Q: What does ωB97M-V/SMD//B3LYP-D4 give for aqueous-phase Ge-O bond scission by H3PO4 in the SiGe oxide model cluster Ge(OH)3-OSiH3 (1 further explicit water, etchant at 1 mol/L, associative path) (remark: this method missed its lab check)?
A: The electronic energy of the reactant complex relative to the separated reactants is -52.7 kJ/mol, the electronic energy of the first transition state relative to the separated reactants (Ge-O forms) is -44.5 kJ/mol, the electronic energy of the first intermediate relative to the separated reactants (adduct) is -53.6 kJ/mol, the electronic energy of the second transition state relative to the separated reactants (H transfer) is -26.2 kJ/mol, the electronic energy of the second intermediate relative to the separated reactants (adduct) is -40.3 kJ/mol and the electronic energy of the third transition state relative to the separated reactants (Ge-O breaks) is -29.5 kJ/mol.

Q: What does HSE06 ΔSCF on r2SCAN+rVV10 geometries give for a surface Al atom (bonded to 3 O and Cl, and to O of the adsorbate; 1.8 Å below the adsorbate-free surface's top heavy atom) beside the adsorbed product of the step O-H* + AlMe2(OiPr) → O-AlMe(OiPr)* + CH4 on chlorinated α-Al2O3(0001), with 5.1 terminal Cl and 5.1 bridging OH per nm² (coverage 0.73 per nm²) (remark: its lab check passed, but had no case like this; the product may have lower forms)?
A: The core-level Al 2p3/2 binding-energy shift (relative to the substrate's own line) is 0.40 eV.

Task: estimate the r2SCAN + one-dimensional multiphonon theory with HSE06 coupling result for the Ge-Au pair (Ge_Si–Au_Si) in diamond cubic Si (total magnetic moment 2 μB for q = +1 and 3 μB for q = 0) (remark: the spin is unsure; from an extrapolated curve; such values missed their lab check badly, and real capture can be far faster).
Answer: direct multiphonon capture cross-section at 300 K (hole capture at charge 0) 4.9e-15 cm²

Task: estimate the PBE0-D3(BJ)//ωB97X-D3(BJ) result for the gas-phase oxidative addition RuH2(PF3)3 + Si2H6 → RuH2(SiH3)2(PF3)3 (remark: the same calculation in ωB97M-V missed its lab check on activation energies).
Answer: activation enthalpy at 298 K (from separated reactants, singlet path) -25.3 kJ/mol

Q: What does HSE06 give for interstitial Si in InAlP2 in P-4m2 (remark: a lower state may be missing; the guest may have taken a host atom's site; a charge may not be stable; this method missed its lab check)?
A: The highest stable charge is 4 e.

Task: estimate the TASK result for near-interfacial V_O defect with one Se atom added, a-SiO2 on a-InGaZnO4 (0.8 Å into the a-InGaZnO4 from interface 1) (remark: one site in one model; a metastable level in HSE06; the same calculation in HSE06 missed its lab check).
Answer: transition level above valence band of amorphous InGaZnO4 (+2/+1) 1.14 eV

Q: What does r2SCAN ΔSCF on r2SCAN+rVV10 geometries give for a Si atom (in H8NSi3; bonded to 3 H and N; Si-N 1.78 Å) of reacted trisilylamine (split into H8NSi3 (on Ga and O) and H (on Ga)) on bare β-Ga2O3 (010) surface (surface coverage 0.73 nm⁻²) (remark: not checked against measurements; the surface is metastable, as it has a lower form; other products may be lower)?
A: The core-level Si 2p3/2 binding-energy shift (relative to Si bonded to 3 H and N in gaseous SiH3(NSi2H6)) is 0.77 eV, the initial-state part of the Si 2p3/2 shift (relative to Si bonded to 3 H and N in gaseous SiH3(NSi2H6)) is 2.14 eV and the final-state (screening) part of the Si 2p3/2 shift (relative to Si bonded to 3 H and N in gaseous SiH3(NSi2H6)) is -1.37 eV.

Q: What does optB86b-vdW on r2SCAN geometries give for Zr diffusing by the vacancy mechanism in IrAl in Pm-3m, no. 221 (substituting for Al, as a complex with a vacant Al site) (remark: not checked against measurements; activation energies built on it missed their lab check)?
A: The migration barrier (in all three dimensions) is 3.00 eV and the top of the highest hop in which the guest moves (above the lowest guest-vacancy pair) is 3.00 eV.

Q: What does r2SCAN molecular dynamics give for the recoil ejection of HfCl4 from the surface of initially bare amorphous HfO2, then with 7.5 HCl per nm² added (whole HfCl4 group kicked away from the surface along its normal, ligands shared with neighbours included, 2 Hf-Cl and 2 Cl-Hf surface bonds, Hf 2.09 Å below the topmost atom, 1.19 nm² slab cell at 0 K, single trajectory, 4.046 eV recoil) (remark: may be off, as the trajectory didn't conserve energy well; a learned potential made the glass)?
A: The greatest force pulling the HfCl4 back is 2.52 eV/Å, the rise of the HfCl4 at the greatest force is 0.51 Å, the angle of its flight from the normal (as the HfCl4 comes clear) is 22 degrees, the kinetic energy of its lateral motion (as the HfCl4 comes clear) is 0.05 eV, the kinetic energy of its rotation and vibration (as the HfCl4 comes clear) is 0.19 eV and the kinetic energy of the slab (as the HfCl4 comes clear) is 1.23 eV.

Task: estimate the harmonic transition-state theory on optB88-vdW//rev-vdW-DF2 result for splitting of chemisorbed CH3CCHCCH into adsorbed CH2CCHCCH and a hydrogen adatom on Al-terminated NiAl(100) (remark: the same calculation in rev-vdW-DF2 missed its lab check on barriers).
Answer: log10 of the forward rate constant in s⁻¹ (200 °C) 4.7, log10 of the forward rate constant in s⁻¹ (300 °C) 6.1, log10 of the forward rate constant in s⁻¹ (400 °C) 7.1 and log10 of the backward rate constant in s⁻¹ (300 °C, per site at unit coverages) 4.9

Task: estimate the RPBE on r2SCAN geometries result for Fe impurity in Mo3Si in Pm-3n, no. 223 (rich limits from the elemental reference phases or the onset of spontaneous vacancy formation, neglecting secondary compound phases) (remark: the same calculation in r2SCAN missed its lab check; this route is in doubt).
Answer: equilibrium activation energy of diffusion by Mo vacancies, from its most stable site (Mo-rich) 4.61 eV and equilibrium activation energy of diffusion by Mo vacancies, from its most stable site (Si-rich) 3.62 eV

Task: estimate the r2SCAN result for an O atom (bonded to 2 In and 1 Ga; 2.63 Å from the defect) at an O vacancy holding two H (charge +2; as one H on metal and a hydroxyl; the missing O was bonded to 3 In and 1 Ga; nearest metals In at 2.1 Å, In at 2.2 Å, Ga at 2.4 Å, In at 2.4 Å and Ga at 3.7 Å) in a-InGaZnO (In:Ga:Zn = 3:2:1) (remark: not checked against measurements; a learned potential made the glass; without the cell's charged background, about 0.2 eV higher per unit of positive charge; with the core hole its sign may differ).
Answer: initial-state O 1s binding-energy shift (relative to its element's mean in the defect-free film) -0.44 eV and initial-state O 1s binding-energy shift (relative to the same atom without the defect) 0.18 eV

Q: What does HSE06 give for C substituting for O, with extra H, close to the interface of amorphous Al2O3 with bixbyite-type In2O3(001) (depth into In2O3 (bixbyite) from interface 1: 2.5 Å) (remark: one site in one model; includes a wider rearrangement of the stack; the passivant doesn't stay bonded at the defect; its depth differs with its charge; not checked against measurements)?
A: The binding energy (positive if bound) relative to a free H atom (charge +4 before and after) is 1.79 eV, the binding energy (positive if bound) relative to a free H atom (charge +3 before and after) is 4.13 eV and the binding energy (positive if bound) relative to a free H atom (Fermi level at the CBM of bixbyite In2O3) is 2.50 eV.

Q: What does r2SCAN+rVV10 give for Sc-doped m-Hf0.5Zr0.5O2 (P21/c), 12.5 cat% Sc, with 3.12% compensating O vacancies (on a (111) polar-phase template at +2% epitaxial strain, in its own energetically favored orientation, one Hf14Zr14Sc4O62 quasirandom configuration) (remark: not checked against measurements; the polar phase is strongly distorted)?
A: The energy relative to the polar Pca21 film is 9.1 meV per formula unit.

Q: What does DD-r2SCAN give for a substitutional Ag atom in diamond-cubic Ge in Fd-3m, no. 227 (global-minimum configuration found for each charge state) (remark: the spin is unsure)?
A: The relaxation volume (charge -1, Fermi level at the valence band top) is 5.4 Å³, the relaxation volume (charge -1, Fermi level at the conduction band bottom) is -2.3 Å³, the slope of the formation energy with tensile biaxial strain in the (001) plane (charge -1, Fermi level at the valence band top, minimum over orientations) is -161 meV/%, the slope of the formation energy with tensile biaxial strain in the (001) plane (charge -1, Fermi level at the valence band top, maximum over orientations) is 32 meV/%, the slope of the formation energy with tensile strain under uniaxial stress along [110] (charge -1, Fermi level at the valence band top, minimum over orientations) is -79 meV/% and the slope of the formation energy with tensile strain under uniaxial stress along [110] (charge -1, Fermi level at the valence band top, maximum over orientations) is 16 meV/%.

Task: estimate the r2SCAN result for F on C's site next to Ti on Si's site in 4H-SiC in P63mc (4H polytype, charge -1, on the C site with 4 Si at 1.89 Å and the Si site with 4 C at 1.89 to 1.90 Å, atom: F with 1 Si at 1.60 Å and 1 Ti at 2.04 Å, part of the defect).
Answer: Bader charge of F (ground state) -0.92 e